rev-vdW-DF2 predicts that AuCd2InS4 [I-42m] (remark: without LO-TO splitting) has a highest zone-center phonon of 297 cm-1.
SevenNet-l3i5+D3(BJ) (machine-learned potential) gives RbAuO2 (rubidium gold oxide) [C2/m] (remark: without LO-TO splitting) a highest zone-center phonon of 539 cm-1.